DFT results

We ran ωB97M-V//ωB97X-D3(BJ) on the gas-phase dissociation Nb(OEt)5⁻ → Nb(OEt)4⁻ + OEt (remark: not checked against measurements; a structure keeps a stray imaginary mode) and found that its dissociation energy at 0 K is 3.85 eV.
When the gas-phase dissociation CrO2F2⁻ → CrO2F + F⁻ is calculated with ωB97M-V//ωB97X-D3(BJ) (remark: not checked against measurements; unsure, as CCSD(T) disagrees; the double hybrid and the other functionals disagree), the dissociation energy at 0 K is 4.58 eV.
When gas-phase elimination of the NH2⁻ anion from Zr(NH2)3⁻ to leave Zr(NH2)2 is calculated with ωB97M-V//ωB97X-D3(BJ) (remark: not checked against measurements; a ground state's spin is unsure; spin-contaminated), the dissociation energy at 0 K is 3.90 eV.
We ran ωB97M-V//ωB97X-D3(BJ) on the gas-phase dissociation Se(iPr)⁺ → Se⁺ + iPr (remark: not checked against measurements) and found that its dissociation energy at 0 K is 3.71 eV.
We ran ωB97M-V//ωB97X-D3(BJ) on the gas-phase dissociation COS⁺ → CO⁺ + S (remark: not checked against measurements; unsure, as CCSD(T) disagrees) and found that its dissociation energy at 0 K is 6.34 eV.
We ran ωB97M-V//ωB97X-D3(BJ) on the gas-phase dissociation HtBu-amd⁺ → (CH3)2CNC(CH3)NHC(CH3)3 + CH3⁺ (parent molecule: N,N'-di-tert-butylacetamidine) (remark: not checked against measurements) and found that its dissociation energy at 0 K is 5.53 eV.
We ran ωB97M-V//ωB97X-D3(BJ) on the gas-phase dissociation ZnMe(hmds)⁺ → Zn(hmds)⁺ + CH3 (hmds: bis(trimethylsilyl)amido) (remark: not checked against measurements) and found that its dissociation energy at 0 K is 2.68 eV.
When the gas-phase reaction TiO(OH)⁻ → TiO⁻ + OH is calculated with ωB97M-V//ωB97X-D3(BJ) (remark: not checked against measurements; a ground state's spin is unsure), the dissociation energy at 0 K is 4.50 eV.
When the gas-phase dissociation Hf(SiH3)(OMe)3⁺ → Hf(SiH3)(OMe)2 + OCH3⁺ (rearranged) is calculated with ωB97M-V//ωB97X-D3(BJ) (remark: not checked against measurements), the dissociation energy at 0 K is 4.61 eV.
We ran ωB97M-V//ωB97X-D3(BJ) on the SiClI⁺ + I dissociation pathway of isolated SiClI2⁺ (remark: not checked against measurements) and found that its dissociation energy at 0 K is 3.06 eV.
We ran ωB97M-V//ωB97X-D3(BJ) on the gas-phase dissociation TaCl3(NEtMe)⁺ → TaCl2(NEtMe) + Cl⁺ (remark: not checked against measurements; a ground state's spin is unsure; spin-contaminated) and found that its dissociation energy at 0 K is 11.15 eV.
When the gas-phase dissociation GaMe(SMe)⁺ → GaMe + SMe⁺ is calculated with ωB97M-V//ωB97X-D3(BJ) (remark: not checked against measurements), the dissociation energy at 0 K is 4.57 eV.